First-principles data

At the ωB97X-D3(BJ) level, the gas-phase oxidative addition Ir(C2H4)Cp + Cl2 → Ir(C2H4)CpCl2 shows a Cl–Cl distance of the broken bond in the product of 3.21 angstrom, a product-state Cl–Cl bond order from Mayer analysis (bond broken in the reaction) of 0.00, an Ir-Cl distance of the shorter new bond in the product of 2.34 angstrom, a MBO of the shorter newly formed Ir–Cl bond in the product of 0.83, an iridium–chlorine separation, longer new bond in the product of 2.36 angstrom and an Ir-Cl Mayer bond order of the longer new bond in the product of 0.81.